DFT results

| formula | symmetry | case | method | result |
|---|---|---|---|---|
| STeW | Imm2 | two-dimensional crystal, 1-layer | HISS | electron affinity χ 3.67 eV |
| Zr2Ni3Sn2 | R3m | neutral Zr vacancy (11-fold site), 28-atom cell | r²SCAN | average outward movement of the atoms coordinating the defect site -0.089 Å; largest displacement magnitude among host-lattice atoms 0.945 Å |